First-principles data

Crystal  System  Method  Remark  ETS (vs. free gas + empty glass) [eV]
a-SiO2  reaction Si-O + CH3OH → Si-OCH3 + H-O of one molecule with one Si-O bond, search over bonds of this kind, lowest result  r²SCAN on r²SCAN+rVV10 geometries  barely checked against measurements; a learned potential made the glass; probably about 0.2 eV too low, to judge by coupled cluster on molecules  0.52